{"formula": "GaAs", "case": "Zr at the Ga position (Zr_Ga), charge +1, atom: As with 4 Ga at 2.45 to 2.46 Å, 4.7 Å from the defect", "xc": "HSE06 ΔSCF on r²SCAN geometries", "remark": "such values missed their lab check; one k-point can split like atoms by about 0.3 eV", "As 3d core-electron binding energy shift (ΔCEBE) relative to the pristine lattice [eV]": 0.22}